Calculated properties

surface decomposition of SiHCH3* to SiCH3* + H* on the Si termination of Mo5Si3(110)
functional: optB88-vdW//rev-vdW-DF2
remark: not checked against measurements
ΔE_r (each adsorbed species calculated separately): -0.31 eV

monoclinic HfO2, interstitial W, net spin 0 μB at charge 0 and 1 μB at charge -1
functional: HISS
remark: the spin is unsure; a lower electronic state was found; such values missed their lab check
Franck–Condon energy E_FC in final charge state 0, from the ground-state geometry of initial charge state -1: 1.11 eV
S (q = 0, from the q = -1 geometry): 37
effective mode energy in charge state 0, one-dimensional 0/-1 configuration coordinate: 24 meV
effective mode energy in charge state -1, one-dimensional 0/-1 configuration coordinate: 23 meV

ZnF2(110) + 1 ZnF2 unit, ligand transfer F* + BCl3 → Cl* + BFCl2, which hands Cl to the added Zn atom (originally bonded to 5 F), 1.65 nm² cell
functional: r²SCAN+rVV10
remark: not checked against measurements; the product has a lower form
ΔE_r from isolated reactants to desorbed products: -0.58 eV
energy of the desorbed gaseous product relative to its adsorbed state: 0.86 eV

wurtzite GaN, Ga-site Ir, charge 0, spin 1, about Cs symmetry, nucleus: Ga with 4 N at 1.93 to 1.96 Å, 3.2 Å from the atom with the most spin
functional: r²SCAN on HSE06 geometries
⁶⁹Ga quadrupolar coupling constant C_Q: 3.57 MHz
spin-up minus spin-down electron count in the atom's Voronoi cell: 0.003 electrons

NiSi (Pnma), K migration by the vacancy mechanism, on Si's site, paired with a vacancy of Si, axes b < a < c
functional: DFT-r2SCAN
remark: not checked against measurements; an upper bound; activation energies built on it missed their lab check
E_m along [010]: 1.09 eV
upper bound on the migration barrier for three-dimensional diffusion: 2.22 eV
E_saddle,max (solute hops) − E_min (solute–vacancy pair): 0.39 eV

CrO2Cl2 + AlH(CH3)2 → CrH(O)2Cl + Al(CH3)2Cl (gas-phase ligand exchange)
functional: transition-state theory with Eckart tunneling on ωB97M-V//ωB97X-D3(BJ)
remark: not checked against measurements; one step's saddle wasn't found in DFT; overstated, as the saddle lies below the reactants
log10 of the fraction of collisions leading to reaction at 100 °C (high-pressure limit): -3.4
log10 of the fraction of collisions leading to reaction at 200 °C (high-pressure limit): -3.9
log10 of the fraction of collisions leading to reaction at 300 °C (high-pressure limit): -4.2
log10 of the fraction of collisions leading to reaction at 400 °C (high-pressure limit): -4.3

MgZn7Se8 (magnesium zinc selenide) (#216), Zn-site Zr, an ordered alloy, on the 4b site with 4 Se neighbours at a mean 2.47 Å
functional: DFT-HSE06
remark: a further charge may be stable
highest stable charge state: 2 e
lowest stable net charge: 0.00 e

aqueous-phase deprotonation [Ru(C3H4N2)2(H2O)4]³⁺ → [Ru(C3H4N2)2(OH)(H2O)3]²⁺ + H⁺, ligand, in any protonation state: pyrazole
functional: r²SCAN-D4/SMD//B3LYP-D4 with 12 explicit outer waters
remark: the same calculation in ωB97M-V/SMD missed its lab check; the method's mean absolute error on like measurements is 2.6 log units
pKa (25 °C): -1.9

NaCl-type GaN with 16.7% Mg and 16.7% Sn substitution on the cation sublattice, stress-free, one quasi-random Ga32Mg8Sn8N48 cell
functional: r²SCAN+rVV10
remark: this method missed its lab check
relative energy (wurtzite phase = 0): 552.4 meV per formula unit

gaseous WCl4(py), name: tetrachloro(pyridine)tungsten
functional: ωB97M-V//ωB97X-D3(BJ)
remark: not checked against measurements
adiabatic ionization energy: 7.44 eV

O vacancy with added F near the interface of amorphous Al2O3 on monolayer WSe2, 1.7 Å into the amorphous Al2O3 from interface 1
functional: HISS
remark: one site in one model; includes a wider rearrangement of the stack; not checked against measurements
E_bind (free F atom reference, >0 = bound), E_F = E_CBM of single-layer WSe2: 5.26 eV

hexagonal La2O3 (#164), La-site Cr, net spin 5 μB at charge -2 and 4 μB at charge -3
functional: DFT-HSE06
remark: one charge is never the lowest (negative U); the spin is unsure; it has rearranged away from the named sites
E(3-/2-) - E_VBM: 4.73 eV
E_CBM - E(3-/2-): 0.51 eV

gaseous FeH(CO)4, name: tetracarbonylhydridoiron
functional: binary-encounter-Bethe (BEB) theory on Hartree-Fock orbitals with an ωB97M-V threshold
remark: not checked against measurements; its ionization threshold is unsure
ionization rate constant K_iz for Maxwellian electrons at T_e = 2 eV: 2.2e-16 m³/s
ionization rate constant K_iz for Maxwellian electrons at T_e = 3 eV: 1.6e-15 m³/s
ionization rate constant K_iz for Maxwellian electrons at T_e = 5 eV: 1.1e-14 m³/s

the reaction CH2* → CH* + H* on Al-terminated NiAl(100)
functional: harmonic transition-state theory on RPBE//rev-vdW-DF2
base-10 logarithm of the forward reaction rate constant in s⁻¹ at 200 °C: -3.0
base-10 logarithm of the forward reaction rate constant in s⁻¹ at 300 °C: -0.1
base-10 logarithm of the forward reaction rate constant in s⁻¹ at 400 °C: 2.0
log10(k_rev/s⁻¹) at 300 °C, per site at unit coverages: -0.8

amorphous InGaZnO4 with a low mass density of 5.53 g cm⁻³, In atom (neighbours O at 2.09, 2.15, 2.18, 2.20, 2.25 and 2.26 Å; nearest metal Ga at 2.79 Å; 4.91 Å from the defect) at an O vacancy with one H 2.4 Å away (charge 0; as H on metal; the missing O was bonded to 2 In and 1 Zn; the metals nearest to the vacant site are In at 1.9 Å, In at 2.3 Å, Zn at 2.4 Å, In at 3.2 Å and Zn at 3.3 Å)
functional: HSE06 on r²SCAN geometries
remark: a learned potential made the glass; this form is never the stable one in HSE06
s-projected atomic spin population (PAW sphere): 0.003 electrons
p contribution to the atom's net spin in its projector augmented-wave (PAW) sphere: 0.000 electrons
d-orbital spin population in the atom's PAW sphere: 0.001 electrons

RuCl4 + SiH2Cl2 → Ru(SiHCl2)Cl3 + HCl silylation transition state in the gas phase, singlet path
functional: ωB97X-D3(BJ)
unsigned imaginary frequency ν_i: 664 cm^-1
length of the additional Ru-Cl bond between the two reactants: 2.67 Å
Ru-Cl MBO (additional reactant–reactant bond): 0.32
length of the additional Ru-H bond between the two reactants: 1.60 Å
Ru-H MBO (additional reactant–reactant bond): 0.55
length of the additional Cl-Si bond between the two reactants: 2.86 Å

diamond cubic Si (#227), Pt–Se defect pair (Pt_Si–Se_Si), charge +1, spin 1/2, about C1 symmetry, nucleus: Si with 4 Si at 2.35 to 2.36 Å, 3.87 Å from the atom with the most spin
functional: r²SCAN on HSE06 geometries
remark: sensitive to the k-mesh
spin-up minus spin-down electron count in the atom's Voronoi cell: 0.044 electrons

orthorhombic Hf0.5Zr0.5O2(100) on amorphous SiO2, Hf atom (bonded to 6 O at 2.04 to 2.21 Å; 2.1 Å from the defect's centre; 4.0 Å into the orthorhombic Hf0.5Zr0.5O2 from the interface) at an O vacancy (charge 0; 4.5 Å into the orthorhombic Hf0.5Zr0.5O2 from the interface) in a stack
functional: HSE06 ΔSCF
remark: atoms' shifts narrowly missed their lab check; one small model of the interface; the alloy is an ordered stand-in; the frozen core made Hf's shifts 21% too large in test molecules
chemical shift of the Hf 4f line relative to its mean in defect-free orthorhombic Hf0.5Zr0.5O2: -0.65 eV

reaction HI* → H* + I* on Mo(110) precovered with 2.3 acac per nm², 1.75 nm² cell, acac: acetylacetonate
functional: optB88-vdW//rev-vdW-DF2
remark: not checked against measurements; the layer rearranges into a higher form than its reference, and a lower one may exist; the layer has a lower arrangement that the search missed
ΔE_r (each adsorbed species calculated separately): -2.57 eV

C on O's site near the interface of amorphous Al2O3 on amorphous InGaZn4O7, 6.6 Å into the amorphous InGaZn4O7 from interface 1
functional: DFT-r2SCAN
remark: one site in one model; shallow levels aren't counted; a nearby site is lower; a lower state of another sort isn't counted; includes a wider rearrangement of the stack
stable charge state q at E_F = E_V (amorphous InGaZn4O7): 6 e
equilibrium charge state at E_F = E_C in a-InGaZn4O7: 4 e

Ir (Fm-3m), free-standing 5.12 nm thick (111) film, 23 atomic layers
functional: PBEsol on rescaled r²SCAN geometries
remark: this method missed its lab check on elements' work functions
work function: 5.62 eV

amorphous multicomponent oxide with In, Ga and Zn cations in a mole ratio of 3:2:1, O atom (bonded to 2 In and 2 Zn; 3.96 Å from the defect) at interstitial H (charge -1; as a hydroxyl; nearest metals Ga at 2.4 Å, Ga at 2.5 Å, In at 2.6 Å, In at 2.9 Å and Ga at 3.3 Å)
functional: DFT-r2SCAN
remark: such values missed their lab check; a learned potential made the glass; metals trap two of the electrons, and in HSE06 such forms are almost never as stable as charge +1; the sign means little, as η is near 1
C_Q (e²qQ/h) of ¹⁷O: 2.28 MHz
asymmetry parameter of the nuclear quadrupole interaction: 0.90

dissociation of AlH(CH3)2* into AlH(CH3)* and CH3* on the Al-terminated RuAl(100) slab precovered by CO at 11.2 per nm², 1.07 nm² cell
functional: optB88-vdW//rev-vdW-DF2
remark: the same calculation in rev-vdW-DF2 missed its lab check on clean surfaces' barriers; the layer rearranges into a higher form than its reference, and a lower one may exist; the barrier may be too low, as DFT didn't follow the whole path; it binds differently on the clean surface
transition-state energy relative to that on the clean surface, both referenced to the gas phase: 3.00 eV

monoclinic (P21/c) HfO2 with Gd on 12.5% of the cation sites and compensating vacancies on 3.12% of the O sites, clamped to the polar phase's (001) plane at 0% biaxial strain, in its own lowest orientation, one quasi-random Hf28Gd4O62 cell
functional: DFT-PBEsol
remark: not checked against measurements
relative energy (polar Pca2_1 film = 0): -22.9 meV per formula unit